First-principles data

Crystal	Symmetry	Theory	ΔEf [eV per atom]
MgY3Al2	P4/mmm	DFT (PBEsol)	-0.34